{"formula": "Pt4SiHf3", "sg": "Pm", "xc": "r²SCAN", "near-Fermi-level density of states (DOS, window half-width ≈ 0.2 eV) [states/eV per atom]": 0.456}